{"formula": "hafnium niobium selenide HfNb3Se6", "sg": "R-3, #148", "xc": "MACE-MPA-0 (machine-learned potential)", "volume [Å³ per atom]": 24.5}
{"formula": "indium aluminum phosphide InAlP2", "sg": "I-42d, #122", "case": "under biaxial strain of +3% in the (001) plane", "xc": "PET-OMat-S (machine-learned potential)", "volume [Å³ per atom]": 24.0}
{"formula": "silver gallium germanide AgGa2Ge", "sg": "P4/mmm, #123", "xc": "PBEsol+D3(BJ)", "volume [Å³ per atom]": 16.9}
{"formula": "intermetallic V2Ag", "sg": "Fmmm, #69", "xc": "HSE06 hybrid DFT", "volume [Å³ per atom]": 14.6}
{"formula": "intermetallic Sc3Pd2Zn3", "sg": "P-62m, #189", "xc": "PET-OMAD-S (machine-learned potential)", "volume [Å³ per atom]": 17.5}
{"formula": "In2Ga2AsBi3", "sg": "Pmm2", "xc": "r2SCAN meta-GGA", "volume [Å³ per atom]": 32.6}
{"formula": "rubidium lithium mercury selenide RbLiHgSe2", "sg": "I-4m2, #119", "xc": "rev-vdW-DF2", "volume [Å³ per atom]": 26.8}
{"formula": "Rb2PdH6", "sg": "Fm-3m", "case": "+0.8% uniaxial strain along [110]", "xc": "PET-OMat-S+D3(BJ) (machine-learned potential)", "volume [Å³ per atom]": 16.6}
{"formula": "CsSnFBr2", "sg": "P21/m", "case": "at 3 GPa", "xc": "r2SCAN+SOC", "volume [Å³ per atom]": 27.9}
{"formula": "Pb3CdSe2Te2", "sg": "R-3m, #166", "xc": "HSE03", "volume [Å³ per atom]": 30.2}
{"formula": "CsKZnO2", "sg": "I4mm", "xc": "DFT (PBEsol)", "volume [Å³ per atom]": 23.4}
{"formula": "Ca4TeSI2", "sg": "P2/m, #10", "xc": "optB88-vdW", "volume [Å³ per atom]": 30.7}